When SrHfV2O8 [P21/c] is calculated with r²SCAN+U, the lattice thermal conductivity along the a axis at room temperature from the Boltzmann transport equation with r2SCAN+U is 2.09 W/m-K, the b-axis lattice thermal conductivity κ_l at room temperature from Boltzmann transport theory at the r²SCAN+U level is 1.50 W/m-K, the phonon thermal conductivity in the c direction at room temperature from the BTE with r2SCAN+U force constants is 2.23 W/m-K, the r2SCAN+U Boltzmann-transport lattice thermal conductivity κ_l along the highest-κ direction at room temperature is 2.40 W/m-K, the phonon mean free path at 50% cumulative lattice thermal conductivity at room temperature (BTE, r2SCAN+U) is 9.3 nm and the average κ_L at room temperature without isotope scattering (r2SCAN+U, phonon BTE) is 1.94 W/m-K.
When orthorhombic NiMgO2 [Imma] is calculated with r²SCAN+U (remark: without scattering by spins), the lattice thermal conductivity along the a axis at room temperature from the Boltzmann transport equation with r2SCAN+U is 38.48 W/m-K, the b-axis lattice thermal conductivity κ_l at room temperature from Boltzmann transport theory at the r²SCAN+U level is 38.34 W/m-K, the phonon thermal conductivity in the c direction at room temperature from the BTE with r2SCAN+U force constants is 35.48 W/m-K, the r2SCAN+U Boltzmann-transport lattice thermal conductivity κ_l along the highest-κ direction at room temperature is 38.48 W/m-K and the average κ_L at room temperature without isotope scattering (r2SCAN+U, phonon BTE) is 38.39 W/m-K.